Simulation summary

| formula | system | functional | remark | result |
|---|---|---|---|---|
| the gas-phase reaction Si(CH3)3(N(CH3)2) + cyclo[NHSiH2NHSiH2] → Si(CH3)3(NHSiH2NHSiH2N(CH3)2) | second reactant: a molecular model of a silazane ring of two Si; surface modeled: silicon nitride | PBE0-D3(BJ)//ωB97X-D3(BJ) | not checked against measurements; a structure keeps a stray imaginary mode | singlet TS enthalpy relative to isolated reactants (T = 298 K) 36.2 kJ/mol |
| scission of surface-bound CCHNC into surface-bound CHC and CN on the Co/Si termination of CoSi(100) | - | harmonic transition-state theory on r²SCAN+rVV10//rev-vdW-DF2 | the same calculation in rev-vdW-DF2 missed its lab check on barriers; the slab's lower magnetic state isn't used | log₁₀ of the forward rate constant k_f (s⁻¹) at 200 °C 3.5; log₁₀ of the forward rate constant k_f (s⁻¹) at 300 °C 5.3; log₁₀ of the forward rate constant k_f (s⁻¹) at 400 °C 6.6; log10 k_b (s⁻¹ per site, unit coverages) at 300 °C 6.2 |
| one Cu atom filling a monovacancy 4.6 Å beneath the Nb(110) surface | - | r²SCAN+rVV10 on rescaled rev-vdW-DF2 geometries | the same calculation in rev-vdW-DF2 missed its lab check on pure metals | ΔE_sub (Cu from Cu(s), Nb to Nb(s)) 0.41 eV |
| dissociation of adsorbed CH3CC into adsorbed CH2CC and an adsorbed H atom on Si-terminated PtSi(011) (axes b < a < c) | - | harmonic transition-state theory on optB88-vdW//rev-vdW-DF2 | the same calculation in rev-vdW-DF2 missed its lab check on barriers | log₁₀ of the forward rate constant k_f (s⁻¹) at 200 °C 0.4; log₁₀ of the forward rate constant k_f (s⁻¹) at 300 °C 2.4; log₁₀ of the forward rate constant k_f (s⁻¹) at 400 °C 3.8; log10 k_b (s⁻¹ per site, unit coverages) at 300 °C 1.2 |
| SF6 on clean TiN(100) | coverage 0.86 per nm², reacted: split into SF2 (unbound) and 4 × F (on Ti), 4 S-F bonds opened | r²SCAN+rVV10 | - | minimum F-Ti distance between adsorbate F and surface Ti 1.79 Å |
| hydroxylated monoclinic ZrO2(-111), with 4.5 bridging OH per nm², carrying the product of O-H* + Ru(tmm)(CO)3 → O-Ru(CO)3(tmm·H)* | H2 adsorbed, 1.33 nm² cell, gas at 10 Pa | transition-state theory on rev-vdW-DF2//r²SCAN+rVV10 | not checked against measurements | log10 of the equilibrium fractional coverage of the molecular (non-dissociated) precursor state at 250 °C, ignoring its reactions -8.5 |
| methylated amorphous SiO2 with 2.8 Si-CH3/nm² and 1.4 OH/nm² (model of SiOCH) | reaction O-H* + Mo(NtBu)2(NMe2)2 → O-Mo(NtBu)2(NMe2)* + HNMe2 (Mo(NtBu)2(NMe2)2 = bis(tert-butylimido)bis(dimethylamido)molybdenum), 1.45 nm² cell | r²SCAN+rVV10 | one patch of a glass that a learned potential made; the slab may have a lower form | d_Mo-O (new bond, product state) 1.95 Å |
| amorphous In-Ga-Zn oxide (In:Ga:Zn = 1:3:6) | O atom (bonded to 2 In and 1 Zn; 3.02 Å from the defect) at an O vacancy (charge 0; the missing O was bonded to 2 In, 1 Ga and 1 Zn; nearest metals Zn at 1.8 Å, In at 1.8 Å, Ga at 2.3 Å, In at 2.6 Å and Zn at 3.3 Å) | r²SCAN | such values missed their lab check; a learned potential made the glass; it may ionize in a larger cell | oxygen-17 quadrupolar coupling C_Q 3.12 MHz; quadrupole asymmetry parameter η 0.82 |
| monoclinic HfO2(-111) with hydroxyl coverages of 2.3 OH/nm² (terminal) and 2.3 OH/nm² (bridging) | reaction O-Hf(C5H5)(NMe2)2* + O3 → O-Hf(NMe2)2(C5H5O3)* (oxidant's insertion; following O-H* + HfCp(NMe2)3 → O-Hf(C5H5)(NMe2)2* + HNMe2; the grafted Hf is bonded to two O of the surface), 1.31 nm² cell | transition-state theory on r²SCAN+rVV10 | not checked against measurements; a barrierless path may exist; one determinant describes ozone poorly | log10 r (r in s⁻¹ per free site), from the gas phase at 1 Torr and 100 °C 1.2; log10 r (r in s⁻¹ per free site), from the gas phase at 1 Torr and 200 °C 1.3; log10 r (r in s⁻¹ per free site), from the gas phase at 1 Torr and 300 °C 1.4; log10 r (r in s⁻¹ per free site), from the gas phase at 1 Torr and 400 °C 1.5; lg(k/s⁻¹), adsorbed state → TS, at 100 °C 8.0; lg(k/s⁻¹), adsorbed state → TS, at 200 °C 8.8 |
| dissociation of adsorbed N(CH3)2 into adsorbed CH3NCH2 and H on the Hf/N-terminated HfN(100) surface | - | rev-vdW-DF2 | the program warned about an electronic state; the barrier may be too low, as DFT didn't follow the whole path | TS C···H distance (bond cleavage) 2.09 Å; magnitude of the imaginary vibrational wavenumber at the saddle point, slab kept rigid 103 cm^-1; net Bader charge on the adsorbate in the activated complex -0.70 e; ΔZPE‡ (forward) -0.11 eV |
| the gas-phase dissociative ionization e⁻ + EtC≡CEt → CH3CHCCCH2CH3⁺ + H + 2 e⁻ | parent molecule: 3-hexyne | B2GP-PLYP-D3(BJ)//ωB97X-D3(BJ) | this method's mean absolute error is over its lab check's limit | E_th (thermochemical, 0 K) 10.73 eV |
| non-crystalline In–Ga–Zn oxide with [In]:[Ga]:[Zn] = 3:1:2 | O atom (bonded to 2 In and 1 Ga at 1.84 to 2.18 Å), defect-free, quenched sample 2 | HSE06 on r²SCAN geometries | such values missed their lab check; a learned potential made the glass | oxygen-17 quadrupolar coupling C_Q 4.71 MHz |